Compound	Symmetry	Method	Result
TcCl2F2	Immm	r2SCAN+rVV10	principal EFG component V_zz at the Tc site -20.7 ×10²¹ V/m²; asymmetry parameter η of the Tc EFG tensor 0.10; magnitude of C_Q(Tc) 64.7 MHz; highest ν_NQR(Tc) 10.8 MHz; principal EFG component V_zz at the F site 10.5 ×10²¹ V/m²; asymmetry parameter η of the F EFG tensor 0.02
tetragonal CaZrPt2	P4/mmm, no. 123	DFT-r2SCAN	principal EFG component V_zz at the Ca site -2.17 ×10²¹ V/m²; asymmetry parameter η of the Ca EFG tensor 0.00; magnitude of C_Q(Ca) 2.14 MHz; highest ν_NQR(Ca) 0.459 MHz; principal EFG component V_zz at the Zr site 4.26 ×10²¹ V/m²; asymmetry parameter η of the Zr EFG tensor 0.00
monoclinic Sr2Pb3SnSe6	C2/m, no. 12	r2SCAN+rVV10	principal EFG component V_zz at the Sr site 0.36 ×10²¹ V/m²; asymmetry parameter η of the Sr EFG tensor 0.60; magnitude of C_Q(Sr) 2.63 MHz; highest ν_NQR(Sr) 0.425 MHz; principal EFG component V_zz at the Sn site -0.80 ×10²¹ V/m²; asymmetry parameter η of the Sn EFG tensor 0.62
triclinic C24H32CuN4O6	P-1, no. 2	r2SCAN+rVV10	principal EFG component V_zz at the Cu site -6.92 ×10²¹ V/m²; asymmetry parameter η of the Cu EFG tensor 0.52; magnitude of C_Q(Cu) 36.8 MHz; highest ν_NQR(Cu) 19.2 MHz
trigonal LiAg(BF4)2	P-3m1, no. 164	DFT-r2SCAN	principal EFG component V_zz at the B site -0.21 ×10²¹ V/m²; asymmetry parameter η of the B EFG tensor 0.00; magnitude of C_Q(B) 0.203 MHz; highest ν_NQR(B) 0.102 MHz
tetragonal MoNiPdPt	P4mm, no. 99	DFT-r2SCAN	principal EFG component V_zz at the Mo site 2.83 ×10²¹ V/m²; asymmetry parameter η of the Mo EFG tensor 0.00; magnitude of C_Q(Mo) 1.51 MHz; highest ν_NQR(Mo) 0.452 MHz; principal EFG component V_zz at the Ni site 1.14 ×10²¹ V/m²; asymmetry parameter η of the Ni EFG tensor 0.00
Ni4GeSi	Pnma	DFT-r2SCAN	principal EFG component V_zz at the Ge site 9.03 ×10²¹ V/m²; asymmetry parameter η of the Ge EFG tensor 0.38; magnitude of C_Q(Ge) 42.8 MHz; highest ν_NQR(Ge) 7.05 MHz; principal EFG component V_zz at the Si site 0.94 ×10²¹ V/m²; asymmetry parameter η of the Si EFG tensor 0.93
tetragonal LaAgGa2Al4	P4/mmm, no. 123	DFT-r2SCAN	principal EFG component V_zz at the La site 4.55 ×10²¹ V/m²; asymmetry parameter η of the La EFG tensor 0.00; magnitude of C_Q(La) 22.7 MHz; highest ν_NQR(La) 4.86 MHz; principal EFG component V_zz at the Ag site 3.25 ×10²¹ V/m²; asymmetry parameter η of the Ag EFG tensor 0.00
Ta6WFe5	Cmmm	DFT-r2SCAN	principal EFG component V_zz at the W site 2.33 ×10²¹ V/m²; asymmetry parameter η of the W EFG tensor 0.22
Ag4SbTe	P4/mmm	DFT-r2SCAN	principal EFG component V_zz at the Ag site -1.02 ×10²¹ V/m²; asymmetry parameter η of the Ag EFG tensor 0.08; principal EFG component V_zz at the Sb site -7.88 ×10²¹ V/m²; asymmetry parameter η of the Sb EFG tensor 0.00; magnitude of C_Q(Sb) 103 MHz; highest ν_NQR(Sb) 31.0 MHz
Na3GaS3	P21/c	DFT-r2SCAN	principal EFG component V_zz at the Ga site 5.15 ×10²¹ V/m²; asymmetry parameter η of the Ga EFG tensor 0.62; magnitude of C_Q(Ga) 21.3 MHz; highest ν_NQR(Ga) 11.3 MHz
tetragonal LiSrN	P4_2/mmc, no. 131	DFT-r2SCAN	principal EFG component V_zz at the Li site -0.77 ×10²¹ V/m²; asymmetry parameter η of the Li EFG tensor 0.06; magnitude of C_Q(Li) 0.740 MHz; highest ν_NQR(Li) 0.370 MHz; principal EFG component V_zz at the Sr site -7.06 ×10²¹ V/m²; asymmetry parameter η of the Sr EFG tensor 0.00